When N substituting for O at the 180° domain wall on (010) in ferroelectric orthorhombic (Pca2_1) HfO₂ (tetragonal mode preserved across the wall, polar layers in registry, charge state -1, defect at (0.25, 0.75, 0.25) in the nonpolar parent cell, 3-fold coordinated O site, one defect per 106 Å² of wall) is calculated with r²SCAN+rVV10, the shortest nitrogen bond at the most stable domain-wall position is 2.03 angstrom, the Bader charge on N at the lowest-energy domain-wall site is -1.76 e, the shortest bond distance around N in the more stable domain is 1.99 angstrom and the AIM charge of N (Bader partitioning) in the domain of lowest energy is -1.70 e.
When Ta in place of Hf paired with N in place of O at the 180° domain wall on (010) in polar orthorhombic (Pca21) HfO2 (Pbca-like wall with tetragonal mode reversed and polar layers in registry, q = 0, defect pair at (0, 0, 0) and (0.25, -0.25, 0.25) in the nonpolar parent cell, 3-fold coordinated O site, one pair per 53 Å² of wall) is calculated with r²SCAN+rVV10, the shortest bond distance around N in the more stable domain is 1.91 angstrom and the AIM charge of N (Bader partitioning) in the domain of lowest energy is -1.61 e.
We ran r²SCAN+rVV10 on N in place of O at the 180° domain wall on (11-20) in R3c LiNbO3 (the Y wall, charge -1, defect at (0.25, 0.625, 0.875) of the non-polar parent's rhombohedral cell, one defect per 82 Å² of wall) and found that its shortest nitrogen bond at the most stable domain-wall position is 1.87 angstrom, its Bader charge on N at the lowest-energy domain-wall site is -1.41 e, its shortest bond distance around N in the more stable domain is 1.85 angstrom and its AIM charge of N (Bader partitioning) in the domain of lowest energy is -1.47 e.
When N in place of O at the 180° domain wall on (010) in polar orthorhombic (Pca21) Hf0.5Zr0.5O2 (with the tetragonal pattern reversed and the polar layers in register, which is locally Pbca, cations ordered in planes that alternate along c, at +1% biaxial strain across the polar axis, charge -1, defect at (0.25, 0.75, 0.25) of the non-polar parent's cell, 3-fold O site, one defect per 53 Å² of wall) is calculated with r²SCAN+rVV10, the shortest nitrogen bond at the most stable domain-wall position is 2.02 angstrom, the Bader charge on N at the lowest-energy domain-wall site is -1.69 e, the shortest bond distance around N in the more stable domain is 2.01 angstrom and the AIM charge of N (Bader partitioning) in the domain of lowest energy is -1.69 e.